Calculated properties

NbScCa₂O₆ in No. 14 was studied in r²SCAN, where its density equals 4.28 g/cm³, its energy above competing phases equals -25 meV/atom and its cohesive energy equals 6.59 eV/atom.

Within r²SCAN+D4, BiOBr2 in C2/m is found to have a density of 6.53 g/cm³ and an energy above competing phases of 23 meV/atom.

Within r²SCAN+rVV10, lead(IV) chloride (PbCl₄) in No. 15 is found to have a density of 3.93 g/cm³, an energy above competing phases of 109 meV/atom and a cohesive energy of 2.52 eV/atom.

VTa₂B₄C in No. 166 was studied in r²SCAN, where its density equals 10.68 g/cm³, its cohesive energy equals 7.34 eV/atom and its states at Fermi level equals 0.235 per eV per atom.

Within r²SCAN, InHgPt in No. 216 is found to have a density of 12.85 g/cm³, an energy above competing phases of 108 meV/atom, a cohesive energy of 3.16 eV/atom and a states at Fermi level of 0.39 per eV per atom.

CuNa₅OTe₂ in No. 99 was studied in r²SCAN, where its density equals 2.96 g/cm³, its energy above competing phases equals 161 meV/atom and its cohesive energy equals 2.81 eV/atom.

Within r²SCAN, SnBe₂S₄ in No. 82 is found to have a density of 3.29 g/cm³ and an energy above competing phases of 71 meV/atom.

USr₂N₃Br in No. 187 was studied in r²SCAN, where its density equals 6.05 g/cm³, its energy above competing phases equals -77 meV/atom and its cohesive energy equals 5.20 eV/atom.

GeCl2 in Pnma was studied in r²SCAN, where its density equals 2.98 g/cm³, its energy above competing phases equals 45 meV/atom and its cohesive energy equals 3.03 eV/atom.

Within r²SCAN+D4, GaSeBr4Cl3 in R3m is found to have a density of 3.04 g/cm³ and an energy above competing phases of 58 meV/atom.

Within r²SCAN, MnCuKS₂ in No. 119 is found to have a density of 3.61 g/cm³, an energy above competing phases of -17 meV/atom and a cohesive energy of 3.81 eV/atom.

Within r²SCAN, InHfTaN4 in Ima2 is found to have a density of 9.58 g/cm³, an energy above competing phases of -7 meV/atom and a cohesive energy of 6.27 eV/atom.

Tl-2201 (Tl2201) in No. 139 was studied in r²SCAN, where its density equals 7.95 g/cm³, its cohesive energy equals 4.25 eV/atom and its states at Fermi level equals 0.06 per eV per atom. As measured, it has a density of 8.06 g/cm³.

Nb₃GeH in No. 131 was studied in r²SCAN, where its density equals 8.21 g/cm³, its energy above competing phases equals 74 meV/atom, its cohesive energy equals 5.45 eV/atom and its states at Fermi level equals 0.28 per eV per atom.

Ga₃CuY in No. 107 was studied in GGA-PBEsol, where its density equals 6.97 g/cm³ and its states at Fermi level equals 0.24 per eV per atom.

Within r²SCAN+rVV10, BiZnSrSb in No. 139 is found to have a density of 7.06 g/cm³, an energy above competing phases of 3 meV/atom, a cohesive energy of 2.88 eV/atom and a states at Fermi level of 0.13 per eV per atom.

HgMg₂F₆ in No. 162 was studied in r²SCAN, where its density equals 5.28 g/cm³, its energy above competing phases equals 35 meV/atom and its cohesive energy equals 4.08 eV/atom.

Na2BaSnS4 in I-42d was studied in r²SCAN, where its density equals 3.48 g/cm³, its energy above competing phases equals -22 meV/atom and its cohesive energy equals 3.81 eV/atom. Experimentally, Na2BaSnS4 (I-42d) has a density of 3.498 g/cm³ (tetragonal, single crystal, calculated from X-ray cell).

PdNiLu₂ in No. 225 was studied in r²SCAN, where its density equals 11.35 g/cm³, its energy above competing phases equals 40 meV/atom, its cohesive energy equals 5.01 eV/atom and its states at Fermi level equals 0.58 per eV per atom.

Within r²SCAN+rVV10, Ga₁₈Cs₂Se₁₉ in No. 174 is found to have a density of 4.11 g/cm³, an energy above competing phases of 37 meV/atom, a cohesive energy of 3.48 eV/atom and a states at Fermi level of 0.00 per eV per atom.

Y2MgGe2 in P4/mbm was studied in r²SCAN, where its density equals 5.16 g/cm³, its cohesive energy equals 4.42 eV/atom and its states at Fermi level equals 0.25 per eV per atom.

Within r²SCAN+rVV10, potassium beryllium phosphate (KBePO₄) in No. 33 is found to have a density of 2.76 g/cm³, an energy above competing phases of -89 meV/atom and a cohesive energy of 5.56 eV/atom.

K2TaNbO6 in Cm was studied in r²SCAN, where its density equals 5.79 g/cm³, its energy above competing phases equals 1 meV/atom and its cohesive energy equals 6.16 eV/atom.

La2NBrCl2 in C2/m was studied in r²SCAN, where its density equals 4.81 g/cm³, its energy above competing phases equals 3 meV/atom and its cohesive energy equals 5.21 eV/atom.

Na7CdBC57 in P1 was studied in r²SCAN, where its density equals 2.21 g/cm³, its energy above competing phases equals 36 meV/atom, its cohesive energy equals 6.78 eV/atom and its states at Fermi level equals 0.22 per eV per atom.

Within r²SCAN, Hf₂GeO₆ in No. 44 is found to have a density of 8.69 g/cm³ and a cohesive energy of 6.71 eV/atom.

CdHf₂ in No. 139 was studied in r²SCAN, where its density equals 12.00 g/cm³, its energy above competing phases equals -17 meV/atom, its cohesive energy equals 4.69 eV/atom and its states at Fermi level equals 0.78 per eV per atom.

WNbRbO₆ in No. 74 was studied in r²SCAN, where its density equals 5.46 g/cm³ and its cohesive energy equals 6.18 eV/atom.

Within r²SCAN+rVV10, Ge₂TeI₂ in No. 166 is found to have a density of 5.51 g/cm³, an energy above competing phases of 34 meV/atom and a cohesive energy of 2.88 eV/atom.

Within r²SCAN, Sr₂O₂F₂ in No. 12 is found to have a density of 4.52 g/cm³ and a cohesive energy of 4.98 eV/atom.

TaScS₄ in No. 13 was studied in r²SCAN+rVV10, where its density equals 4.60 g/cm³, its energy above competing phases equals 1 meV/atom and its cohesive energy equals 5.69 eV/atom.

Pt₄VBa₃ in No. 217 was studied in r²SCAN, where its density equals 9.77 g/cm³, its energy above competing phases equals 371 meV/atom, its cohesive energy equals 4.66 eV/atom and its states at Fermi level equals 0.38 per eV per atom.